Computed values

Compound & Case & Theory & Remark & Activation energy of the reaction from the adsorbed state, from the local Arrhenius slope at 250 °C [eV] & log10 of the first-order pre-exponential factor for reaction of the adsorbed species in s⁻¹ at 250 °C & log10[k(250 °C)/s⁻¹] for the adsorbed precursor state reacting & log10 of the reaction probability per impingement at T = 250 °C \\
\hline
clean (0001) surface of ruthenium & reaction Ru(tmm)(CO)3 → C7H5O3Ru* + H* (by C-H scission; Ru(tmm)(CO)3 = tricarbonyl(trimethylenemethane)ruthenium) at a full inhibitor layer of 1,3-dimethylimidazol-2-ylidene (bound by IMe → C5H7N2* + ½ H2; 3.8 per nm²), lateral cell area 1.57 nm², under 10 Pa of gas & transition-state theory on r2SCAN+rVV10 & not checked against measurements; from a constrained structure, not a true saddle; with estimated vibrations & 3.98 & 12.5 & -25.9 & -39.3 \\